Computed values

r²SCAN gives the (112̄0) face of Pd₂AsTe (space group P6̄m2) (film 9.9 angstroms in thickness) a vacuum work function of 4.89 eV. HSEsol predicts that the (100) surface of Fe2PtNi (space group I-4m2) (5.5 Å film) (remark: doubtful) has a vacuum work function of 4.43 eV.